DFT results

Pca2₁ Hf0.5Zr0.5O2 with 6.25% Gd on cation sites, compensated by vacancies on 1.56% of O sites, (001) film with εxx = εyy = +3% in the film plane, one quasirandom Hf15Zr15Gd2O63 supercell, monodomain, index 1 for the long axis, index 3 for the polarization direction relative to fluorite by r²SCAN+rVV10 (remark: not checked against measurements) → second-order elastic constant C44 77 GPa, second-order elastic constant C55 42 GPa, second-order elastic constant C66 80 GPa
ZrO2:(Al,Ta) in the polar Pca2₁ phase, on 6.25% and 6.25% of cation sites respectively, (001) film with εxx = εyy = -2% in the film plane, one quasirandom Zr28Al2Ta2O64 supercell, monodomain, index 1 for the long axis, index 3 for the polarization direction relative to fluorite by DFT-LDA (remark: not checked against measurements) → second-order elastic constant C44 86 GPa, second-order elastic constant C55 92 GPa, second-order elastic constant C66 132 GPa
polar orthorhombic (Pca21) Hf0.5Zr0.5O2 with Cd on 6.25% of the cation sites and compensating vacancies on 3.12% of the O sites, stress-free, one quasi-random Hf15Zr15Cd2O62 cell, single domain, axis 1 the long one and 3 along the polarization as counted from fluorite by DFT-LDA (remark: not checked against measurements) → second-order elastic constant C44 78 GPa, second-order elastic constant C55 81 GPa, second-order elastic constant C66 112 GPa
polar orthorhombic (Pca21) HfO2 with Ba on 3.12% of the cation sites and compensating vacancies on 1.56% of the O sites, (111) film at -2% biaxial strain, one quasi-random Hf31BaO63 cell, single domain, axis 1 the long one and 3 along the polarization as counted from fluorite by GGA-PBEsol (remark: not checked against measurements) → second-order elastic constant C44 91 GPa, second-order elastic constant C55 94 GPa, second-order elastic constant C66 128 GPa
HfO2:(Y,Nb) in the polar Pca2₁ phase, on 3.12% and 3.12% of cation sites respectively, zero stress, single Hf30YNbO64 SQS, single domain, axis 1 ∥ long axis, axis 3 ∥ P (fluorite reference) by HSE (remark: not checked against measurements) → second-order elastic constant C44 97 GPa, second-order elastic constant C55 89 GPa, second-order elastic constant C66 132 GPa
Hf0.5Zr0.5O2 in the polar orthorhombic phase (space group Pca2_1, No. 29) with uncompensated V_O on 3.12% of O sites, (111) film with εxx = εyy = +2% in the film plane, one quasirandom Hf16Zr16O62 supercell, monodomain, index 1 for the long axis, index 3 for the polarization direction relative to fluorite by DFT-LDA (remark: not checked against measurements) → second-order elastic constant C44 84 GPa, second-order elastic constant C55 83 GPa, second-order elastic constant C66 122 GPa
polar orthorhombic (space group No. 29) HfO2 co-substituted with Gd (12.5% of cation sites) and Ce (6.25% of cation sites) plus compensating O-site vacancies (3.12% of O sites), zero stress, single Hf26Gd4Ce2O62 SQS, single domain, axis 1 ∥ long axis, axis 3 ∥ P (fluorite reference) by r²SCAN (remark: not checked against measurements; the polar phase is strongly distorted) → second-order elastic constant C44 71 GPa, second-order elastic constant C55 62 GPa, second-order elastic constant C66 72 GPa
ZrO2:(Gd,F) in the polar Pca2₁ phase, 12.5% cation-site Gd and 6.25% anion-site F, zero stress, single Zr28Gd4O60F4 SQS, single domain, axis 1 ∥ long axis, axis 3 ∥ P (fluorite reference) by HSE (remark: not checked against measurements) → second-order elastic constant C44 80 GPa, second-order elastic constant C55 72 GPa, second-order elastic constant C66 104 GPa
Pca2₁ Hf0.5Zr0.5O2 with 6.25% Al on cation sites, compensated by vacancies on 1.56% of O sites, (111) film with εxx = εyy = +1% in the film plane, one quasirandom Hf15Zr15Al2O63 supercell, monodomain, index 1 for the long axis, index 3 for the polarization direction relative to fluorite by DFT-LDA (remark: not checked against measurements) → second-order elastic constant C44 68 GPa, second-order elastic constant C55 58 GPa, second-order elastic constant C66 102 GPa
polar orthorhombic ZrO2 (space group 29) with a cation-site Ce fraction of 6.25%, (001) film with εxx = εyy = +3% in the film plane, one quasirandom Zr30Ce2O64 supercell, monodomain, index 1 for the long axis, index 3 for the polarization direction relative to fluorite by DFT-LDA (remark: not checked against measurements) → second-order elastic constant C44 78 GPa, second-order elastic constant C55 64 GPa, second-order elastic constant C66 91 GPa
polar orthorhombic Hf0.5Zr0.5O2 (space group 29) with a cation-site Si fraction of 6.25%, (001) film with εxx = εyy = -3% in the film plane, one quasirandom Hf15Zr15Si2O64 supercell, monodomain, index 1 for the long axis, index 3 for the polarization direction relative to fluorite by DFT-LDA (remark: not checked against measurements) → second-order elastic constant C44 92 GPa, second-order elastic constant C55 103 GPa, second-order elastic constant C66 145 GPa
polar o-phase of Hf0.5Zr0.5O2 (Pca2₁), (111) film with εxx = εyy = 0% in the film plane, one quasirandom Hf16Zr16O64 supercell, monodomain, index 1 for the long axis, index 3 for the polarization direction relative to fluorite by r²SCAN (remark: not checked against measurements) → second-order elastic constant C44 92 GPa, second-order elastic constant C55 89 GPa, second-order elastic constant C66 130 GPa
polar orthorhombic (Pca21) HfO2 with Zr on 25% of the cation sites, with the dopants filling adjacent cation planes in turn, normal to the polar phase's c axis, stress-free, Hf24Zr8O64 cell, single domain, axis 1 the long one and 3 along the polarization as counted from fluorite by r²SCAN+rVV10 (remark: not checked against measurements) → second-order elastic constant C44 96 GPa, second-order elastic constant C55 98 GPa, second-order elastic constant C66 139 GPa
Hf0.5Zr0.5O2:(La,F) in the polar Pca2₁ phase, 6.25% cation-site La and 3.12% anion-site F, zero stress, single Hf15Zr15La2O62F2 SQS, single domain, axis 1 ∥ long axis, axis 3 ∥ P (fluorite reference) by HSE (remark: not checked against measurements) → second-order elastic constant C44 87 GPa, second-order elastic constant C55 73 GPa, second-order elastic constant C66 112 GPa
HfO2 in the polar orthorhombic phase (space group Pca2_1, No. 29) with uncompensated V_O on 3.12% of O sites, (111) film, ε_biaxial = 0%, Hf32O62 per cell, monodomain, long axis ∥ x_1, P (vs. fluorite) along +x_3 by r²SCAN+rVV10 (remark: not checked against measurements) → second-order elastic constant C44 98 GPa, second-order elastic constant C55 99 GPa, second-order elastic constant C66 141 GPa
polar orthorhombic (Pca21) HfO2, (111) film at +3% biaxial strain, single domain, axis 1 the long one and 3 along the polarization as counted from fluorite by r²SCAN+rVV10 (remark: not checked against measurements) → second-order elastic constant C44 86 GPa, second-order elastic constant C55 56 GPa, second-order elastic constant C66 108 GPa
Pca2₁ HfO2 with 12.5% Cr on cation sites, compensated by vacancies on 3.12% of O sites, zero stress, single Hf28Cr4O62 SQS, single domain, axis 1 ∥ long axis, axis 3 ∥ P (fluorite reference) by r²SCAN+rVV10 (remark: not checked against measurements) → second-order elastic constant C44 83 GPa, second-order elastic constant C55 76 GPa, second-order elastic constant C66 110 GPa
Pca2₁ ZrO2 with 6.25% Lu on cation sites, compensated by vacancies on 1.56% of O sites, (111) film with εxx = εyy = +2% in the film plane, one quasirandom Zr30Lu2O63 supercell, monodomain, index 1 for the long axis, index 3 for the polarization direction relative to fluorite by GGA-PBEsol (remark: not checked against measurements) → second-order elastic constant C44 69 GPa, second-order elastic constant C55 50 GPa, second-order elastic constant C66 86 GPa
Hf0.5Zr0.5O2:(Al,Ta) in the polar Pca2₁ phase, on 6.25% and 6.25% of cation sites respectively, zero stress, single Hf14Zr14Al2Ta2O64 SQS, single domain, axis 1 ∥ long axis, axis 3 ∥ P (fluorite reference) by r²SCAN (remark: not checked against measurements) → second-order elastic constant C44 85 GPa, second-order elastic constant C55 70 GPa, second-order elastic constant C66 113 GPa
HfO2:(Y,Ta) in the polar Pca2₁ phase, on 6.25% and 6.25% of cation sites respectively, (001) film with εxx = εyy = +2% in the film plane, one quasirandom Hf28Y2Ta2O64 supercell, monodomain, index 1 for the long axis, index 3 for the polarization direction relative to fluorite by r²SCAN (remark: not checked against measurements) → second-order elastic constant C44 87 GPa, second-order elastic constant C55 59 GPa, second-order elastic constant C66 101 GPa
polar orthorhombic (Pca21) HfO2 with Y on 3.12% of the cation sites, Gd on 3.12% of the cation sites and compensating vacancies on 1.56% of the O sites, stress-free, one quasi-random Hf30YGdO63 cell, single domain, axis 1 the long one and 3 along the polarization as counted from fluorite by r²SCAN (remark: not checked against measurements) → second-order elastic constant C44 90 GPa, second-order elastic constant C55 81 GPa, second-order elastic constant C66 120 GPa
Pca2₁ HfO2 with 12.5% Lu on cation sites, compensated by vacancies on 3.12% of O sites, zero stress, single Hf28Lu4O62 SQS, single domain, axis 1 ∥ long axis, axis 3 ∥ P (fluorite reference) by r²SCAN+rVV10 (remark: not checked against measurements) → second-order elastic constant C44 80 GPa, second-order elastic constant C55 62 GPa, second-order elastic constant C66 108 GPa
polar orthorhombic Hf0.5Zr0.5O2 containing Ge on 6.25% of cation sites and uncompensated V_O on 1.56% of O sites, zero stress, single Hf15Zr15Ge2O63 SQS, single domain, axis 1 ∥ long axis, axis 3 ∥ P (fluorite reference) by GGA-PBEsol (remark: not checked against measurements) → second-order elastic constant C44 75 GPa, second-order elastic constant C55 74 GPa, second-order elastic constant C66 108 GPa
polar orthorhombic (space group No. 29) HfO2 co-substituted with Al (3.12% of cation sites) and Gd (3.12% of cation sites) plus compensating O-site vacancies (1.56% of O sites), zero stress, single Hf30AlGdO63 SQS, single domain, axis 1 ∥ long axis, axis 3 ∥ P (fluorite reference) by HSE (remark: not checked against measurements) → second-order elastic constant C44 88 GPa, second-order elastic constant C55 71 GPa, second-order elastic constant C66 117 GPa
layered Y-doped Pca2₁ ZrO2, Y on 6.25% of cation sites filling adjacent cation planes ⊥ b in turn, with compensating vacancies on 1.56% of O sites, 0 GPa, relaxed Zr30Y2O63 supercell, single domain, 1-axis on the long axis, 3-axis on the polarization vector as defined from cubic fluorite by r²SCAN (remark: not checked against measurements) → second-order elastic constant C44 80 GPa, second-order elastic constant C55 70 GPa, second-order elastic constant C66 107 GPa
Pca2₁ ZrO2 with 6.25% Sc on cation sites, compensated by vacancies on 1.56% of O sites, (001) film with εxx = εyy = -1% in the film plane, one quasirandom Zr30Sc2O63 supercell, monodomain, index 1 for the long axis, index 3 for the polarization direction relative to fluorite by GGA-PBEsol (remark: not checked against measurements) → second-order elastic constant C44 77 GPa, second-order elastic constant C55 82 GPa, second-order elastic constant C66 118 GPa
polar orthorhombic Hf0.5Zr0.5O2 (space group 29) with a cation-site Si fraction of 3.12%, zero stress, single Zr16Hf15SiO64 SQS, single domain, axis 1 ∥ long axis, axis 3 ∥ P (fluorite reference) by r²SCAN (remark: not checked against measurements) → second-order elastic constant C44 89 GPa, second-order elastic constant C55 87 GPa, second-order elastic constant C66 121 GPa
Pca2₁ Hf0.5Zr0.5O2 with 12.5% Y on cation sites, compensated by vacancies on 3.12% of O sites, (111) film with εxx = εyy = +2% in the film plane, one quasirandom Hf14Zr14Y4O62 supercell, monodomain, index 1 for the long axis, index 3 for the polarization direction relative to fluorite by GGA-PBEsol (remark: not checked against measurements; the polar phase is strongly distorted) → second-order elastic constant C44 63 GPa, second-order elastic constant C55 47 GPa, second-order elastic constant C66 68 GPa
Mo-doped polar orthorhombic (Pca2_1) ZrO2 with Mo on 12.5% of the cation sites and compensating vacancies on 6.25% of the cation sites, zero stress, single Zr26Mo4O64 SQS, single domain, axis 1 ∥ long axis, axis 3 ∥ P (fluorite reference) by r²SCAN+rVV10 (remark: not checked against measurements) → second-order elastic constant C44 61 GPa, second-order elastic constant C55 40 GPa, second-order elastic constant C66 75 GPa
Pca2₁ Hf0.5Zr0.5O2 with 3.12% Sr on cation sites, compensated by vacancies on 1.56% of O sites, (111) film with εxx = εyy = +1% in the film plane, one quasirandom Zr16Hf15SrO63 supercell, monodomain, index 1 for the long axis, index 3 for the polarization direction relative to fluorite by DFT-LDA (remark: not checked against measurements) → second-order elastic constant C44 85 GPa, second-order elastic constant C55 82 GPa, second-order elastic constant C66 116 GPa
polar orthorhombic Hf0.5Zr0.5O2 (space group 29) with a cation-site Ti fraction of 6.25%, (111) film with εxx = εyy = +2% in the film plane, one quasirandom Hf15Zr15Ti2O64 supercell, monodomain, index 1 for the long axis, index 3 for the polarization direction relative to fluorite by r²SCAN+rVV10 (remark: not checked against measurements) → second-order elastic constant C44 82 GPa, second-order elastic constant C55 57 GPa, second-order elastic constant C66 106 GPa
HfO2:(Si,Ti) in the polar Pca2₁ phase, on 3.12% and 3.12% of cation sites respectively, zero stress, single Hf30SiTiO64 SQS, single domain, axis 1 ∥ long axis, axis 3 ∥ P (fluorite reference) by GGA-PBEsol (remark: not checked against measurements) → second-order elastic constant C44 81 GPa, second-order elastic constant C55 68 GPa, second-order elastic constant C66 111 GPa